formula	space group	theory	remark	result
SrFI/PdSe$_2$ heterobilayer	-	r²SCAN+rVV10 with HSE06 band edges	-	E$_c$(SrFI) - E$_c$(PdSe$_2$) 1.89 eV
HgI$_2$/WS$_2$ heterobilayer	-	HSE06 with r²SCAN's spin-orbit shift	-	theoretical bandgap of WS$_2$ 2.04 eV; theoretical bandgap of HgI$_2$ 2.56 eV
TiCoSb (110) (F$\bar{4}$3m)/CuGaSe$_2$ (101) (I$\bar{4}$2d) stack	-	r²SCAN+rVV10 with HSE06 band edges	-	E$_v$(TiCoSb) - E$_v$(CuGaSe$_2$) 0.259 eV; E$_c$(TiCoSb) - E$_c$(CuGaSe$_2$) 0.295 eV
monolayer WSe$_2$/Tl (10$\bar{1}$0) interface	-	r²SCAN+rVV10	-	energy per unit area to separate the interface into unrelaxed slabs 0.379 J/m2; interface distance d 3.12 Å; work function Φ of the contact 3.67 eV; vacuum level shift on adding the 2D layer 0.314 eV
MgAu (100) (Pm$\bar{3}$m) grown on La$_2$SiO$_5$ (010) (P2$_1$/c)	-	r²SCAN+rVV10	-	closest atomic contact across the interface 2.01 Å; interfacial dipole 1.43 eV
I-42d MgSiAs2(101) on Pm-3m BaSnO3(100), fit 3	-	r²SCAN+rVV10 with HSE06 band edges	-	E$_v$(MgSiAs$_2$) - E$_v$(BaSnO$_3$) 2.51 eV; E$_c$(MgSiAs$_2$) - E$_c$(BaSnO$_3$) 1.68 eV
Imm2 Cu2GeTe3(010) on C2/m Nb2Se(001)	-	r²SCAN+rVV10	-	work of separation 0.704 J/m2; closest atomic contact across the interface 2.80 Å; work function difference (Cu$_2$GeTe$_3$ minus Nb$_2$Se) 0.963 eV
AlOCl/In2Se3-tet heterobilayer	-	HSE06 with r²SCAN's spin-orbit shift	-	theoretical bandgap of In$_2$Se$_3$-tet 1.50 eV; theoretical bandgap of AlOCl 7.51 eV
Na (100) (Im$\bar{3}$m) grown on Ti$_3$AlC (100) (Pm$\bar{3}$m)	-	r²SCAN+rVV10	-	work of separation 1.04 J/m2; closest atomic contact across the interface 2.47 Å; work function difference (Na minus Ti$_3$AlC) -1.72 eV
Cu (110) (Fm$\bar{3}$m) grown on SiC (110) (F$\bar{4}$3m)	-	r²SCAN+rVV10	-	closest atomic contact across the interface 2.08 Å; interfacial dipole -0.683 eV
SiTe$_2$ (01$\bar{1}$1) (P$\bar{3}$m1) grown on Au (100) (Fm$\bar{3}$m), coincidence cell 3	-	r²SCAN+rVV10	-	work of separation 1.23 J/m2; closest atomic contact across the interface 2.52 Å; work function difference (SiTe$_2$ minus Au) -0.314 eV
SiGe (110) (F$\bar{4}$3m) grown on SrS (100) (Fm$\bar{3}$m)	-	r²SCAN+rVV10	-	work of separation 0.478 J/m2; closest atomic contact across the interface 2.28 Å; interfacial dipole 2.00 eV
NbAs (001) (I4$_1$md) grown on FeSi$_2$ (201) (Cmce)	-	r²SCAN+rVV10	-	closest atomic contact across the interface 2.11 Å; interfacial dipole -0.571 eV
La (0001) (P6$_3$/mmc)/GaSe (0001) (P6$_3$/mmc)	-	r²SCAN+rVV10 with HSE06 band edges	this method failed a lab check: a barrier's change between two metals on one substrate	n-SBH 1.74 eV; p-SBH 0.0497 eV
NaO (0001) (P$\bar{6}$2m) grown on V$_2$O$_5$ (001) (P2$_1$/m)	-	r²SCAN+rVV10	-	work of separation 0.886 J/m2; closest atomic contact across the interface 2.23 Å; interfacial dipole -3.73 eV
TaO$_2$ (100) (P4$_2$/mnm) grown on Ru (0001) (P6$_3$/mmc)	-	r²SCAN+rVV10	-	work of separation 2.23 J/m2; closest atomic contact across the interface 2.06 Å; work function difference (TaO$_2$ minus Ru) -0.448 eV
SnO$_2$ (100) (P4$_2$/mnm)/AlN (10$\bar{1}$0) (P6$_3$mc) stack	-	r²SCAN+rVV10 with HSE06 band edges	-	E$_v$(SnO$_2$) - E$_v$(AlN) -0.583 eV; E$_c$(SnO$_2$) - E$_c$(AlN) -3.37 eV
Pm-3m NiAl(110) on Pnma YScO3(001)	-	r²SCAN+rVV10	this method failed a lab check: work of separation	work of separation 1.72 J/m2
TaN (100) (Fm$\bar{3}$m) grown on Sb$_2$Te$_3$ (0001) (R$\bar{3}$m)	-	r²SCAN+rVV10	-	closest atomic contact across the interface 3.02 Å; interfacial dipole -0.952 eV
Sb$_2$Te (0001) (P$\bar{3}$m1)/Ca$_2$SnO$_4$ (010) (Pbam)	-	r²SCAN+rVV10 with HSE06 band edges	this method failed a lab check: a barrier's change between two metals on one substrate	n-SBH 1.03 eV; p-SBH 3.45 eV
tetragonal zirconia-type HfO$_2$ (101)–V (110) interface	-	r²SCAN+rVV10	-	interface spacing 1.30 Å
junction between AlGaAs (12.5% Al) and AlGaAs (62.5% Al), (001) orientation, at the in-plane lattice constant of Al$_{0.375}$Ga$_{0.625}$As	-	HSE06 + spin-orbit coupling	-	E$_c$(Al$_{0.625}$Ga$_{0.375}$As) - E$_c$(Al$_{0.125}$Ga$_{0.875}$As) 0.238 eV; E$_v$(Al$_{0.125}$Ga$_{0.875}$As) - E$_v$(Al$_{0.625}$Ga$_{0.375}$As) 0.292 eV; theoretical bandgap of Al$_{0.125}$Ga$_{0.875}$As 1.43 eV; theoretical bandgap of Al$_{0.625}$Ga$_{0.375}$As 1.96 eV
TiN(001) on SiO2(0001) (quartz structure)	-	r²SCAN+rVV10	-	interface spacing 2.95 Å
CdBe$_2$Te$_3$	Cmc2$_1$	DFT-r2SCAN	-	E$_f$ -0.48 eV atom⁻¹